First-principles data

α-quartz SiO2(0001) with 9.7 geminal silanols per nm², recoil ejection of H from the surface, kick along the outward normal to the H atom, which has 1 H-O bond to the surface and is outermost, 1.44 nm² cell at 0 K, one trajectory after a recoil of 7.591 eV
functional: r2SCAN molecular dynamics
instantaneous Ek of H in the surface-normal direction at 1.43 fs: 6.99 eV
instantaneous Ek of H in the surface-normal direction at 2.99 fs: 4.77 eV
instantaneous Ek of H in the surface-normal direction at 4.88 fs: 2.35 eV
instantaneous Ek of H in the surface-normal direction at 7.6 fs: 1.00 eV
instantaneous Ek of H in the surface-normal direction at 12.1 fs: 0.47 eV
instantaneous Ek of H in the surface-normal direction at 17.94 fs: 0.35 eV

bare amorphous InGaZnO4, recoil ejection of O from the surface, kick along the outward normal to the O atom, which has 1 O-In and 1 O-Ga bonds to the surface and is outermost, 1.16 nm² cell at 0 K
functional: RPBE on r2SCAN geometries
remark: not checked against measurements; a learned potential made the glass
neutral O removal energy at frozen geometry: 5.13 eV

dissociative (e,2e) ionization of gas-phase Mo(CO)(NO) to CO⁺ and neutral Mo(NO)
functional: PBE0-D3(BJ)//ωB97X-D3(BJ)
remark: not checked against measurements; a ground state's spin is unsure
0 K thermochemical limit for the reaction: 15.24 eV

ionizing electron–SO(OH) collision in the gas phase that yields the SO cation, a neutral OH fragment and 2 free electrons
functional: ωB97M-V//ωB97X-D3(BJ)
remark: not checked against measurements
0 K thermochemical limit for the reaction: 13.22 eV

surface reaction CH₂CO_ads → CHCO_ads + H_ads on single-crystal Ru(10-15)
functional: optB88-vdW//rev-vdW-DF2
remark: the same calculation in rev-vdW-DF2 missed its lab check
Ea from the adsorbed reactant: 0.57 eV
ETS − E(gas-phase reactant): -1.72 eV

Zn(hfac) adsorbed on Rh(111), hfac: hexafluoroacetylacetonate
functional: rev-vdW-DF2
closest Zn(ads)–Rh(surf) contact: 2.46 Å
closest O(ads)–Rh(surf) contact: 2.14 Å
closest C(ads)–Rh(surf) contact: 2.15 Å
length of the longest Zn-O bond within the adsorbed species: 2.11 Å
length of the longest O-C bond within the adsorbed species: 1.38 Å
largest C-C bond length inside the adsorbate: 1.53 Å

BF3 adsorbed on bare RuAl(110), coverage 1.00 per nm², intact
functional: rev-vdW-DF2
remark: the same calculation in r2SCAN+rVV10 missed its lab check
adsorption energy E_ads (negative = exothermic): -0.20 eV

GeBrI₂⁺ → Br⁺ + GeI₂ in the gas phase
functional: ωB97M-V//ωB97X-D3(BJ)
remark: not checked against measurements
reaction energy for dissociation at 0 K: 5.49 eV

I in place of one Si atom in the top plane of the Si-terminated tetragonal WSi2(112) surface, I relaxes off the site
functional: RPBE on rescaled rev-vdW-DF2 geometries
remark: the same calculation in rev-vdW-DF2 missed its lab check on pure metals
formation energy of substitutional I on the Si site relative to HI(g) − 1/2 H₂(g) and Si(s): -0.31 eV
ΔE_seg (this site minus the equivalent site at 4.4 Å depth): -5.14 eV

H at an interstitial site in amorphous In-Ga oxide (In:Ga = 2:1 at. ratio), mean over samples
functional: HSE06
remark: a learned potential made the glass; not checked against measurements; the RPA puts such levels lower in energy
depth of the (+1/-1) level below the conduction band edge with each charge state at its most stable site and only the hydride counted at -1: -1.12 eV

isolated Mo adatom on Mo(110) with 0.25 ML of Sb substituted into the surface layer
functional: r2SCAN+rVV10
remark: not checked against measurements; the added element's arrangement is assumed
Ea for exchange with a surface atom: 0.379 eV

hydroxylated β-Ga₂O₃(010) with 5.8 terminal and 5.8 bridging OH/nm², reaction O-H* + AlMe2(OiPr) → O-AlMe(OiPr)* + CH4 (first ligand exchange), 1.37 nm² cell
functional: transition-state theory on ωB97M-V//r2SCAN+rVV10
remark: r2SCAN+rVV10 missed its lab check on barriers
log10 of the rate constant in s⁻¹ from the adsorbed state at 100 °C: 2.9
log10 of the rate constant in s⁻¹ from the adsorbed state at 200 °C: 4.8
log10 of the rate constant in s⁻¹ from the adsorbed state at 300 °C: 6.0
log10 of the rate constant in s⁻¹ from the adsorbed state at 400 °C: 6.9

Ta(C₂H₅)(CH₃)₃Cl* + H* → Ta(CH₃)₃Cl* + C₂H₆* on Al-terminated Al₃Ta(110)
functional: r2SCAN+rVV10//rev-vdW-DF2
remark: this method puts whole depositions too far uphill
ΔE of reaction with adsorbates at infinite separation: -1.48 eV

5-layer stack of WS2 in AbA BcB CbC AcA CaC stacking, sites lettered from the bottom, anions in capitals
functional: HSE06 on r2SCAN+rVV10 geometries
remark: not checked against measurements
absolute Γ-point VBM position (referenced to the vacuum above): -5.495 eV
contribution of layer 1 from the bottom to the valence band maximum: 6 %
contribution of layer 2 from the bottom to the valence band maximum: 30 %
contribution of layer 3 from the bottom to the valence band maximum: 40 %
contribution of layer 4 from the bottom to the valence band maximum: 21 %
contribution of layer 5 from the bottom to the valence band maximum: 4 %

amorphous Ga-Zn oxide (Ga:Zn = 1:1), O atom (bonded to 1 Ga and 2 Zn; 3.58 Å from the defect) at an O vacancy (charge +2; the missing O was bonded to 2 Ga and 1 Zn; nearest metals Ga at 1.9 Å, Ga at 2.0 Å, Zn at 2.2 Å, Zn at 3.1 Å and Ga at 3.2 Å)
functional: r²SCAN
remark: not checked against measurements; a learned potential made the glass; without the cell's charged background, about 0.2 eV higher per unit of positive charge; with the core hole its sign may differ
ΔEB(O 1s, initial state) with respect to the pristine-film O average: -0.35 eV
O 1s binding energy shift in the initial-state approximation, relative to the same atom without the defect: -0.02 eV

clean (001) surface of C54-type TiSi₂, reaction Ru(tmm)(CO)3 → Ru(tmm)(CO)2* + CO* (Ru(tmm)(CO)3 = tricarbonyl(trimethylenemethane)ruthenium) at a full inhibitor layer of trimethoxy(propyl)silane (bound by Si(nPr)(OMe)3 → SiC5H13O2* + CH3O*; 1.3 per nm²), 1.57 nm² cell
functional: r2SCAN+rVV10
remark: not checked against measurements; the inhibitors move aside, over an unknown barrier; the slab has a lower form
reaction energy with the products still adsorbed, referenced to the separated reactants: -1.36 eV

monoclinic HfO2 [P21/c], interstitial Mo, charge +3, spin 1/2, about C1 symmetry
functional: HSE06
spin population summed over all Hf atoms: 0.05 electrons
spin population summed over all Mo atoms: 0.71 electrons
spin population summed over all O atoms: 0.24 electrons

amorphous oxide of In and Zn in the atomic ratio 1:1, In atom (neighbours O at 2.00, 2.13, 2.25 and 2.32 Å; H at 1.80 and 2.36 Å; nearest metal Zn at 2.96 Å; 1.8 Å from the defect) at an O vacancy holding two H (charge 0; as two H on metals; the missing O was bonded to 4 In; nearest metals In at 2.1 Å, In at 2.2 Å, In at 2.2 Å, In at 2.3 Å and Zn at 3.5 Å)
functional: r²SCAN
remark: such values missed their lab check, which had only other elements; a learned potential made the glass
¹¹⁵In quadrupole coupling C_Q (eQV_zz/h): -396 MHz
EFG asymmetry parameter η: 0.37

SnCl₃(OCH₂CF₃)⁺ → Cl⁺ + SnCl₂(OCH₂CF₃) in the gas phase
functional: ωB97M-V//ωB97X-D3(BJ)
remark: not checked against measurements
reaction energy for dissociation at 0 K: 6.06 eV

elemental silicon, Hᵢ-Sn_{Si} associate, charge +1, Cs symmetry
functional: RPBE at r2SCAN's lattice
H–Si bond length at the defect (64-site supercell, single k-point): 1.535 Å

a 5-atom Ti cluster on Ir(111), lowest heaped or upright form
functional: r2SCAN+rVV10
closest Ti···Ti contact within the cluster: 2.65 Å
nearest-neighbour distance to surface Ir: 2.36 Å
net Bader charge of the cluster: 4.13 e
net Hirshfeld spin moment of the cluster: 3.8 μ_B
adhesion energy relative to the free cluster frozen in its supported geometry (positive = bound): 19.19 eV

diffusion of the interstitial Cu along the Σ13 (510)[001] symmetric tilt grain boundary in rock-salt TiN
functional: r²SCAN
remark: not checked against measurements
ΔE_seg (reference: same defect in bulk TiN, negative = segregation favored): -7.45 eV

the reaction Mo(CO)3* → Mo(CO)2* + CO* on Si-terminated hexagonal MoSi2(10-11)
functional: optB88-vdW//rev-vdW-DF2
remark: this method puts whole depositions too far uphill; the surface itself rearranges
ΔE of reaction with adsorbates at infinite separation: 0.50 eV

amorphous InGaZnO_x (In/Ga/Zn molar ratio 1/2/1), O atom (neighbours Ga at 1.81 Å (which has 3 O), Zn at 1.98 Å (4 O), In at 2.12 Å (5 O); 2.99 Å from the defect) at an O vacancy (charge +1; the missing O was bonded to 1 In, 2 Ga and 1 Zn; nearest metals Ga at 1.8 Å, In at 1.9 Å, Ga at 2.1 Å, Zn at 2.5 Å and Zn at 3.5 Å)
functional: HSE06 on r2SCAN geometries
remark: a learned potential made the glass; this form is never the stable one in HSE06
s-channel spin population in the atom's projector augmented-wave sphere: 0.005 electrons
p-orbital spin population in the atom's PAW sphere: 0.065 electrons